triclinic CsFe<sub>2</sub>O<sub>4</sub> in P-1, triclinic
functional: r2SCAN+U
heat of formation: -1.58 eV per atom

triclinic CsMnAu<sub>4</sub>Ga<sub>3</sub> in P1, triclinic
functional: r²SCAN
heat of formation: -0.29 eV per atom

tetragonal CsKI<sub>2</sub>Cl<sub>2</sub> in I4mm, tetragonal
functional: r2SCAN+rVV10
heat of formation: -1.50 eV per atom

monoclinic AuI<sub>2</sub>Br in P2<sub>1</sub>/c, monoclinic
functional: r2SCAN+D4
heat of formation: -0.10 eV per atom

ZrTaN3 in R-3
functional: r²SCAN
heat of formation: -1.47 eV per atom

tetragonal YPd<sub>2</sub>Si<sub>2</sub> in I4/mmm, tetragonal
functional: r²SCAN
heat of formation: -0.98 eV per atom

orthorhombic SrReO<sub>3</sub> in Pnma, orthorhombic
functional: r²SCAN
heat of formation: -2.21 eV per atom

rhombohedral TaNbC<sub>2</sub> in R-3m, rhombohedral
functional: r²SCAN
heat of formation: -0.67 eV per atom

SbAsBr5F3 in P1
functional: r2SCAN+rVV10
heat of formation: -1.15 eV per atom

hexagonal Na<sub>2</sub>CaCd<sub>3</sub> in P6<sub>3</sub>/mmc, hexagonal
functional: GGA-PBE
heat of formation: -0.11 eV per atom

orthorhombic SrCu<sub>2</sub>SiSe<sub>4</sub> in Ama2, orthorhombic
functional: GGA-PBE
heat of formation: -0.75 eV per atom

ZrCl in P-3m1
functional: r2SCAN+rVV10
heat of formation: -1.51 eV per atom
experiment: ZrCl (R-3m): formation enthalpy -63 kcal/mol (single crystal, 298.15 K)

RbTaS3 in P63mc
functional: HSEsol
heat of formation: -1.24 eV per atom

Li3BiS3 in R3c
functional: r²SCAN
heat of formation: -1.09 eV per atom

CrTcI7 in P42/m
functional: r2SCAN+rVV10
heat of formation: -0.25 eV per atom

GeSi2P4 in I-4
functional: r²SCAN
heat of formation: -0.09 eV per atom

rhombohedral CsGeI<sub>3</sub> (cesium germanium iodide) in R3m, rhombohedral
functional: GGA-PBE
heat of formation: -0.85 eV per atom

cerium iron carbide (CeFe2C2) in Fddd, no. 70
functional: r²SCAN
heat of formation: -0.10 eV per atom

calcium manganese technetium oxide (CaMnTc2O6) in P21/m, no. 11
functional: r2SCAN+U
heat of formation: -2.19 eV per atom

orthorhombic Ba<sub>2</sub>InS<sub>3</sub>Cl in Cmc2<sub>1</sub>, orthorhombic
functional: r²SCAN
heat of formation: -1.95 eV per atom

triclinic S<sub>2</sub>O<sub>7</sub>I<sub>3</sub>Cl<sub>3</sub> in P1, triclinic
functional: r2SCAN+D4
heat of formation: -0.75 eV per atom

tetragonal Sr<sub>4</sub>PS<sub>2</sub>Cl in I4/mmm, tetragonal
functional: r²SCAN
heat of formation: -2.20 eV per atom

monoclinic Rb<sub>2</sub>Tl<sub>2</sub>Se<sub>5</sub> in C2/c, monoclinic
functional: r2SCAN+rVV10
heat of formation: -0.66 eV per atom

rhombohedral Ta<sub>2</sub>Cr<sub>3</sub>Fe in R-3m, rhombohedral
functional: GGA-PBEsol
heat of formation: -0.13 eV per atom